When an O atom (bonded to 3 Ga; 2.68 Å from the defect) at interstitial H (charge +1; as a hydroxyl; nearest metals Ga at 2.4 Å, Zn at 2.5 Å, Zn at 2.5 Å, Ga at 2.6 Å and Ga at 2.8 Å) in amorphous Ga-Zn oxide (Ga:Zn = 5:1) is calculated with r2SCAN (remark: such values missed their lab check; a learned potential made the glass), the ¹⁷O quadrupolar coupling constant C_Q is 5.71 MHz and the quadrupolar asymmetry parameter η<sub>Q</sub> is 0.19.

When an O atom (bonded to 2 Ga and 1 Zn; to 1 In, 2 Ga and 1 Zn without the defect; 2.62 Å from the defect) at an O vacancy holding two H (charge 0; as two H on metals; the missing O was bonded to 2 In, 1 Ga and 1 Zn; nearest metals Zn at 1.7 Å, Ga at 2.0 Å, In at 2.8 Å, In at 2.8 Å and In at 3.2 Å) in a-In–Ga–Zn–O with cation ratio In:Ga:Zn = 3:2:1 is calculated with HSE06 on r²SCAN geometries (remark: such values missed their lab check; a learned potential made the glass; includes a lasting rearrangement of the glass), the ¹⁷O quadrupolar coupling constant C_Q is 5.05 MHz.